Computed values

Compound; System; Functional; Remark; Lower bound on the orders of magnitude by which uptake is faster on Co(0001) than on SiOCH at 150 °C; Upper end of the range of log10(rate on Co(0001) / rate on SiOCH) for uptake at 150 °C
bare Co(0001) versus methylated amorphous SiO2 (SiOCH model) with 2.8 Si-CH3 per nm² and 1.4 OH per nm²; "initial uptake of bis(ethylcyclopentadienyl)ruthenium after the inhibitor 3-hexyne (100 Pa; a layer with a one-molecule gap in each cell wherever it stays), P_prec = 10 Pa"; transition-state theory on optB88-vdW//r²SCAN+rVV10 (no better than guessing on published processes); "r2SCAN+rVV10 missed its lab check on sticking probabilities; first steps on ideal surfaces, not a film's selectivity; one patch of a glass that a learned potential made; the limits are for a further step that takes 1 s or no time; the slab may have a lower form; this approach missed its lab check on selectivity; uptake on Co(0001) is rough; uptake on SiOCH may be too high"; 9.3; 13.0